{"compound": "CH* → C* + H* on C-precovered Rh(211) (5.6 C atoms/nm²)", "system": "slab cell with a surface area of 1.07 nm²", "method": "rev-vdW-DF2", "remark": "this method missed its lab check on clean surfaces' barriers; the layer rearranges into a lower form than its reference; the layer has a lower arrangement that the search missed; the surface itself rearranges; counts from the reactant's rearranged layer", "activation energy (E_a) relative to the adsorbed reactant state [eV]": 1.22, "reverse E_a relative to isolated adsorbed products [eV]": 0.85}
{"compound": "reaction MoCp(CO)2(NO)* → Mo(CO)2(NO)* + (Cp)* on Mo(110) precovered with 11.4 O per nm²", "system": "slab cell with a surface area of 1.75 nm²", "method": "r²SCAN+rVV10//rev-vdW-DF2", "remark": "the same calculation in rev-vdW-DF2 missed its lab check on clean surfaces' barriers; the layer rearranges into a higher form than its reference, and a lower one may exist; the layer has a lower arrangement that the search missed", "activation energy (E_a) relative to the adsorbed reactant state [eV]": 3.57}
{"compound": "reaction Ti(N(CH3)2)2(Cp)* → Ti(N(CH3)2)2* + (Cp)* on Si/Ti-terminated C54-TiSi2(131) (axes a < b < c)", "method": "RPBE//rev-vdW-DF2", "activation energy (E_a) relative to the adsorbed reactant state [eV]": 2.11}
{"compound": "the reaction CH3CH2OH* → CH3CH2O* + H* on Ir(111) precovered with 7.8 Cl per nm²", "system": "1.03 nm² cell", "method": "rev-vdW-DF2", "remark": "this method missed its lab check on clean surfaces' barriers; the layer rearranges into a higher form than its reference, and a lower one may exist; the search may have missed a lower arrangement of the layer", "activation energy (E_a) relative to the adsorbed reactant state [eV]": 1.36, "reverse E_a relative to isolated adsorbed products [eV]": 0.40, "E_a,app (from the gas-phase reactant) [eV]": 0.67, "TS energy shift, covered minus clean surface, gas-referenced [eV]": 0.75}
{"compound": "reaction Ni(tmeda)(C2H5)Cl* → Ni(tmeda)(C2H4)Cl* + H* on Al-terminated Ni2Al3(10-11)", "system": "tmeda: tetramethylethylenediamine", "method": "optB88-vdW//rev-vdW-DF2", "remark": "the same calculation in rev-vdW-DF2 missed its lab check; a bond is so stretched that an adsorbate may be little more than its pieces; a pose with a barely broken bond is lower; further bonds break past the saddle", "activation energy (E_a) relative to the adsorbed reactant state [eV]": 1.55}
{"compound": "the reaction CH2C(CH2)N* → CH2CN* + CH2* on Hf/N-terminated HfN(100)", "method": "RPBE//rev-vdW-DF2", "activation energy (E_a) relative to the adsorbed reactant state [eV]": 1.35}
{"compound": "reaction cyclo[CCHCHCHCH]* → CHCHCHCHC* on Al/Cu-terminated θ-CuAl2(101)", "method": "RPBE//rev-vdW-DF2", "activation energy (E_a) relative to the adsorbed reactant state [eV]": 1.74}
{"compound": "transfer of one hydrogen atom from SiH3N(CH3)2* to the surface, leaving SiH2N(CH3)2*, on Cl-modified NiSi(111) (Ni/Si-terminated, 6.9 preadsorbed Cl/nm²)", "system": "slab cell with a surface area of 1.16 nm²", "method": "rev-vdW-DF2", "remark": "this method missed its lab check on clean surfaces' barriers; the surface itself rearranges; the layer rearranges into a higher form than its reference, and a lower one may exist", "activation energy (E_a) relative to the adsorbed reactant state [eV]": 0.98, "E_a,app (from the gas-phase reactant) [eV]": 0.24}
{"compound": "reaction Ru(chd)(CO)3* → Ru(chd)(CO)2* + CO* on Ru(10-15) precovered with 5.9 CO per nm²", "system": "1.69 nm² cell, chd: 1,3-cyclohexadiene", "method": "RPBE//rev-vdW-DF2", "activation energy (E_a) relative to the adsorbed reactant state [eV]": 0.16}
{"compound": "the reaction AlCl2* → AlCl* + Cl* on Al-terminated D023-ZrAl3(110)", "method": "r²SCAN+rVV10//rev-vdW-DF2", "remark": "the same calculation in rev-vdW-DF2 missed its lab check", "activation energy (E_a) relative to the adsorbed reactant state [eV]": 0.29}
{"compound": "surface reaction CHCHCHCHCH_ads → CHCHCHCHC_ads + H_ads on single-crystal Pt(111)", "method": "optB88-vdW//rev-vdW-DF2", "remark": "the same calculation in rev-vdW-DF2 missed its lab check", "activation energy (E_a) relative to the adsorbed reactant state [eV]": 0.64}
{"compound": "the reaction Co(EtCp)2* → Co(cyclo[C(CHCH3)CHCHCHCH])(EtCp)* + H* on Si-terminated CoSi2(111) precovered with 16.1 Si per nm²", "system": "1.49 nm² cell", "method": "r²SCAN+rVV10//rev-vdW-DF2", "remark": "the same calculation in rev-vdW-DF2 missed its lab check on clean surfaces' barriers", "activation energy (E_a) relative to the adsorbed reactant state [eV]": 1.19, "E_a,app (from the gas-phase reactant) [eV]": -0.57}
{"compound": "reaction SiH3CH3* → SiH2CH3* + H* on Si-terminated IrSi(011) (axes b < a < c) precovered with 4.4 PF3 per nm²", "system": "slab cell with a surface area of 1.57 nm²", "method": "RPBE//rev-vdW-DF2", "remark": "the reactant is unbound in this method, so this means little", "activation energy (E_a) relative to the adsorbed reactant state [eV]": 0.84}
{"compound": "reaction Ti(N(CH3)2)2Cl* → Ti(N(CH3)2)Cl* + N(CH3)2* on N/Ti-terminated TiN(100)", "method": "optB88-vdW//rev-vdW-DF2", "remark": "the same calculation in rev-vdW-DF2 missed its lab check", "activation energy (E_a) relative to the adsorbed reactant state [eV]": 1.50}
{"compound": "reaction AlH3(N(CH3)3)* → AlH3* + N(CH3)3* on Al/Ni-terminated NiAl(110) precovered with 1.2 iPr-amd per nm²", "system": "1.64 nm² cell, iPr-amd: N,N'-diisopropylacetamidinate", "method": "rev-vdW-DF2", "remark": "this method missed its lab check on clean surfaces' barriers; only an estimate, as no saddle converged", "activation energy (E_a) relative to the adsorbed reactant state [eV]": 0.81, "E_a,app (from the gas-phase reactant) [eV]": -0.82}
{"compound": "the reaction HCN* → CN* + H* on Si-terminated HfSi(210) (axes b < c < a)", "method": "r²SCAN+rVV10//rev-vdW-DF2", "remark": "the same calculation in rev-vdW-DF2 missed its lab check", "activation energy (E_a) relative to the adsorbed reactant state [eV]": 0.94, "E_a,app (from the gas-phase reactant) [eV]": -1.00}
{"compound": "transfer of one chlorine atom from CoCl2* to the surface, leaving CoCl*, on I-modified CoSi(100) (Co/Si-terminated, 5.1 preadsorbed I/nm²)", "system": "slab cell with a surface area of 1.17 nm²", "method": "optB88-vdW//rev-vdW-DF2", "remark": "the same calculation in rev-vdW-DF2 missed its lab check on clean surfaces' barriers; the layer rearranges into a higher form than its reference, and a lower one may exist; the search may have missed a lower arrangement of the layer", "activation energy (E_a) relative to the adsorbed reactant state [eV]": 0.51, "reverse E_a relative to isolated adsorbed products [eV]": 0.57, "E_a,app (from the gas-phase reactant) [eV]": -1.32, "TS energy shift, covered minus clean surface, gas-referenced [eV]": 1.90}
{"compound": "SiIN(CH3)2* → SiN(CH3)2* + I* on the Mo/Si-terminated (110) surface of tetragonal MoSi2", "method": "r²SCAN+rVV10//rev-vdW-DF2", "remark": "the same calculation in rev-vdW-DF2 missed its lab check; an adsorbate has partly split; the saddle has no imaginary mode on a rigid slab", "activation energy (E_a) relative to the adsorbed reactant state [eV]": 0.04}
{"compound": "reaction dmap* → CH3N(CH3)CH2C(CH3)O* + H* on Al/Cu-terminated η2-CuAl(001) (axes b < c < a)", "system": "dmap: 1-dimethylamino-2-propoxide", "method": "r²SCAN+rVV10//rev-vdW-DF2", "remark": "the same calculation in rev-vdW-DF2 missed its lab check", "activation energy (E_a) relative to the adsorbed reactant state [eV]": 1.68}
{"compound": "the reaction SiH3Cl* → SiH2Cl* + H* on Si-terminated Mo3Si(110) precovered with 17.7 F per nm²", "system": "1.35 nm² cell", "method": "optB88-vdW//rev-vdW-DF2", "remark": "the same calculation in rev-vdW-DF2 missed its lab check on clean surfaces' barriers; the surface itself rearranges; the layer rearranges into a higher form than its reference, and a lower one may exist", "activation energy (E_a) relative to the adsorbed reactant state [eV]": 2.92, "reverse E_a relative to isolated adsorbed products [eV]": 1.26, "E_a,app (from the gas-phase reactant) [eV]": 2.54}
{"compound": "reaction TaCp(NH)* → Ta(NH)* + (Cp)* on N-terminated ε-TaN(10-11)", "method": "RPBE//rev-vdW-DF2", "remark": "the saddle has no imaginary mode on a rigid slab; a much lower path may exist", "activation energy (E_a) relative to the adsorbed reactant state [eV]": 3.07}